Computed values

1. amorphous oxide with a metal composition of In:Ga:Zn = 5:1:3, nearest metal to an H on metal at interstitial H (charge -1): r2SCAN (remark: such values missed their lab check, which had only other elements; a learned potential made the glass; some sites include a lasting rearrangement of the glass; most sites probably have a lower form) size of the quadrupole coupling C_Q of ¹¹⁵In (mean over 9 sites where that is In) 228 MHz, size of the quadrupole coupling C_Q of ¹¹⁵In (lowest of 9 sites where that is In) 115 MHz, size of the quadrupole coupling C_Q of ¹¹⁵In (highest of 9 sites where that is In) 358 MHz, scatter (1σ) of the size of the quadrupole coupling C_Q of ¹¹⁵In (over 9 sites where that is In) 77 MHz
2. bare Pt(111), MoCl5 adsorbed on a full inhibitor layer of (dimethylamino)trimethylsilane (bound by SiMe3(NMe2) → SiC5H14N* + ½ H2; 1.8 per nm²), less one molecule per cell,, 1.67 nm² cell: optB88-vdW//r2SCAN+rVV10 (remark: not checked against measurements; its electronic state is in doubt) molecular adsorption energy (negative if bound) -3.01 eV